{"formula": "Hf₂N₄Zr", "sg": "Cmcm, No. 63", "xc": "r²SCAN", "enthalpy of formation [eV/atom]": -1.86}
{"formula": "RaS₃Zr", "sg": "Pnma, No. 62", "xc": "r2SCAN+rVV10", "enthalpy of formation [eV/atom]": -2.14}
{"formula": "O₆RbTaTe", "sg": "P2/c, No. 13", "xc": "r²SCAN", "enthalpy of formation [eV/atom]": -2.15}
{"formula": "YScO3", "sg": "Pnma", "xc": "r²SCAN", "enthalpy of formation [eV/atom]": -3.85}
{"formula": "Ca₉Nb₂O₉", "sg": "I4/mmm, No. 139", "xc": "r²SCAN", "enthalpy of formation [eV/atom]": -2.80}
{"formula": "As₃Fe", "sg": "C2/c, No. 15", "xc": "r²SCAN", "enthalpy of formation [eV/atom]": -0.05}
{"formula": "CdMgS₂", "sg": "Pna2₁, No. 33", "xc": "r²SCAN", "enthalpy of formation [eV/atom]": -1.24}
{"formula": "Al₂OTi₆", "sg": "Fm3̄m, No. 225", "xc": "r²SCAN", "enthalpy of formation [eV/atom]": -0.91}
{"formula": "B₅Ir₂NbTi", "sg": "P3̄m1, No. 164", "xc": "r²SCAN", "enthalpy of formation [eV/atom]": -0.61}
{"formula": "AgAu₃O₈Sc₄", "sg": "R3̄m, No. 166", "xc": "HSE06", "enthalpy of formation [eV/atom]": -2.35}
{"formula": "Al₂BaOZr₂", "sg": "P4/mmm, No. 123", "xc": "r²SCAN", "enthalpy of formation [eV/atom]": -1.10}
{"formula": "Cu₄NiZn", "sg": "Pmma, No. 51", "xc": "r²SCAN", "enthalpy of formation [eV/atom]": -0.07}
{"formula": "Al₂LiNaO₁₂Si₃Ti", "sg": "P2₁, No. 4", "xc": "r²SCAN", "enthalpy of formation [eV/atom]": -3.04}
{"formula": "Al₄As₆Ga₂H", "sg": "P1, No. 1", "xc": "r2SCAN+rVV10", "enthalpy of formation [eV/atom]": -0.36}
{"formula": "NaScTe", "sg": "I4/mmm, No. 139", "xc": "PBEsol", "enthalpy of formation [eV/atom]": -0.77}
{"formula": "Zr5O6S4", "sg": "I4/mmm", "xc": "HSE06", "enthalpy of formation [eV/atom]": -2.84}
{"formula": "IPbSbSeTe", "sg": "R3̄m, No. 166", "xc": "r2SCAN+rVV10", "enthalpy of formation [eV/atom]": -0.44}
{"formula": "Al₂Cu₃Pt₇", "sg": "C2/m, No. 12", "xc": "r²SCAN", "enthalpy of formation [eV/atom]": -0.40}
{"formula": "CsGaHfSi₉Te₂Ti₄Zr", "sg": "Pmm2, No. 25", "xc": "r2SCAN+rVV10", "enthalpy of formation [eV/atom]": -0.69}
{"formula": "CaGa₃NiY", "sg": "P4̄m2, No. 115", "xc": "r²SCAN", "enthalpy of formation [eV/atom]": -0.64}
{"formula": "AsGaO₃", "sg": "Pnma, No. 62", "xc": "r²SCAN", "enthalpy of formation [eV/atom]": -1.49}
{"formula": "ScCoSi2", "sg": "Cmcm", "xc": "r²SCAN", "enthalpy of formation [eV/atom]": -0.66}
{"formula": "MnPd2Zn", "sg": "I4/mmm", "xc": "r²SCAN", "enthalpy of formation [eV/atom]": -0.57}
{"formula": "Li₃SbSe₄", "sg": "Pmn2₁, No. 31", "xc": "r2SCAN+rVV10", "enthalpy of formation [eV/atom]": -0.88}